DFT results

According to PET-OMat-S (machine-learned potential), Hf2Ta3C5 [R-3m, rhombohedral] has a cell volume per atom of 11.7 Å^3/atom.